First-principles data

ωB97M-V with measured sublimation enthalpies run on conversion of one RuCl4(g) with 2 CH3OH(g) to Ru(s), releasing 2 HCHO(g) and 4 HCl(g) (remark: this method missed its lab check) finished: reaction enthalpy at 298 K = -0.99 eV
ωB97M(2) with measured sublimation enthalpies run on the reaction Mo(CH2CHCHCH2)3(g) + 16/3 O3(g) → Mo(s) + CH2CHCHCH2(g) + 8 CO2(g) + 6 H2(g) (remark: the same calculation in ωB97M-V missed its lab check) finished: reaction enthalpy at 298 K = -44.13 eV
ωB97M(2) with measured sublimation enthalpies run on reaction Rh(acac)(cod)(g) + 11/4 chd(g) → Rh(s) + 55/12 C6H6(g) + 2 CO(g) + 27/4 H2(g), acac: acetylacetonate, chd: 1,3-cyclohexadiene, cod: 1,5-cyclooctadiene (remark: the same calculation in ωB97M-V missed its lab check) finished: reaction enthalpy at 298 K = 1.73 eV
ωB97M(2) with measured sublimation enthalpies run on the reaction Ir(acac)(CO)2(g) + 3 H2O(g) → Ir(s) + 7 CO(g) + 13/2 H2(g), acac: acetylacetonate (remark: the same calculation in ωB97M-V missed its lab check) finished: reaction enthalpy at 298 K = 7.07 eV